We ran SCAN on Ni3In2 intermetallic in R-3m and found that its calculated band gap is 0.0 eV. When the magnesium zinc nitride Mg2ZnN2 in I4/mmm is calculated with GGA-PBE, the calculated band gap is 0.4 eV.